DFT results

[r²SCAN] HgBe3S2Te2 (R3m, No. 160): cell volume per atom = 21.9 Å³ per atom
[r²SCAN] Fr2RbH3 (I4/mmm, No. 139): cell volume per atom = 32.1 Å³ per atom
[vdW-DF3-opt1] HgMgSe2 (Pmc2_1, No. 26): cell volume per atom = 27.7 Å³ per atom
[r²SCAN] Ga2S2Te (I41md), +1.5% uniaxial strain along [100]: cell volume per atom = 26.3 Å³ per atom